First-principles data

We ran DFT-r2SCAN on PdPo7O16 (space group C2) and found that its net magnetic moment μ is 0.0 μB/atom.
When Cu2Ga2SeS3 (space group C2) is calculated with r2SCAN+rVV10, the net magnetic moment μ is 0.0 μB/atom.
We ran DFT-r2SCAN on Al4FeCr (space group P1) and found that its net magnetic moment μ is 0.0 μB/atom.
When W2TaEr2TlO12 (space group C2/c) is calculated with PBE0 (remark: 4f moments left out), the net magnetic moment μ is 0.0 μB/atom.
When PaLaO4 (space group R-3m) is calculated with DFT-HSE06, the net magnetic moment μ is 0.0 μB/atom.
We ran r2SCAN+U on MnFe2TcO6 (space group R3) and found that its net magnetic moment μ is 0.2 μB/atom.
We ran DFT-PBEsol on Ga10MgLiO16 (space group C2221) and found that its net magnetic moment μ is 0.0 μB/atom.
When Sn2Fe4PbSr4Ba4O16Cl6 (space group P-4m2) is calculated with r2SCAN+U, the net magnetic moment μ is 0.0 μB/atom.
When Ti2O2N (space group C2/m) is calculated with DFT-r2SCAN, the net magnetic moment μ is 0.0 μB/atom.
When Ti3GeN2 (space group P63/mmc) is calculated with DFT-r2SCAN, the net magnetic moment μ is 0.0 μB/atom.
When ThY2Ge4Si8O4 (space group R-3m) is calculated with DFT-r2SCAN, the net magnetic moment μ is 0.0 μB/atom.
When Ge9Si (space group I-4m2) is calculated with DFT-r2SCAN, the net magnetic moment μ is 0.0 μB/atom.
When BaAg2GeS4 (space group I-42m) is calculated with DFT-r2SCAN, the net magnetic moment μ is 0.0 μB/atom.
When BiBa3N (space group P63/mmc) is calculated with r2SCAN+rVV10, the net magnetic moment μ is 0.0 μB/atom.
When LiGeBS4 (space group I-4) is calculated with DFT-r2SCAN, the net magnetic moment μ is 0.0 μB/atom.
We ran DFT-r2SCAN on ZrZnN2 (space group Pna21) and found that its net magnetic moment μ is 0.0 μB/atom.